Crystal & System & Theory & Remark & Transition-state energy (relative to the separated reactants) [eV] & Activation barrier (from the adsorbed state) [eV] & Reaction energy (from the separated reactants to the adsorbed products) [eV] & Reaction energy (from the separated reactants to the separated products) [eV] \\
\hline
amorphous SiO2 with 4.1 OH per nm² & reaction O-H* + MoO2Cl2 → O-MoO2Cl* + HCl at a full inhibitor layer of (dimethylamino)dimethyl(3,3,3-trifluoropropyl)silane (bound by SiMe2(C2H4CF3)(NMe2) + H* → SiC5H10F3* + C2H7N; 2.1 per nm²), less one molecule per cell,, 1.45 nm² cell & HSE06-D3(BJ)//r2SCAN+rVV10 & not checked against measurements; one patch of a glass that a learned potential made; the slab has a lower form & 0.04 & 0.91 & -0.12 & -0.15 \\